Computed values

vacancy-ordered double perovskite rubidium hexachlorotitanate by HSEsol → magnetization M 0.00 μB/atom
Ta5WPt2 (No. 115) by DFT-PBE → magnetization M 0.00 μB/atom
Rb2Pd3Te4 (R-3m) by DFT (r2SCAN) → magnetization M 0.00 μB/atom
Eu2Nb5O9 (P4/mmm) by DFT (r2SCAN) (remark: the magnetic order is undecided) → magnetization M 0.86 μB/atom
V3Cr2OsSi2 (No. 25) by DFT (r2SCAN) → magnetization M 0.00 μB/atom
RbHoSe2 (No. 166) by r²SCAN+rVV10 (remark: 4f moments left out) → magnetization M 0.00 μB/atom
KPt4Sn2 (I4/mcm) by DFT-PBE → magnetization M 0.00 μB/atom
SrMnP2 (No. 67) by DFT (r2SCAN) → magnetization M 0.00 μB/atom